First-principles data

When an In atom (bonded to 6 O; 2.77 Å from the defect) at interstitial H (charge -1; as a hydroxyl; nearest metals Zn at 2.2 Å, In at 2.6 Å, Ga at 2.6 Å, In at 2.7 Å and In at 2.8 Å) in a-InGaZnO4 (cooling rate 3 K/ps) is calculated with r²SCAN (remark: such values missed their lab check, which had only other elements; a learned potential made the glass; metals trap two of the electrons, and in HSE06 such forms are almost never as stable as charge +1; includes a lasting rearrangement of the glass), the C_Q(¹¹⁵In) is -137 MHz and the asymmetry parameter η of the electric field gradient tensor is 0.87.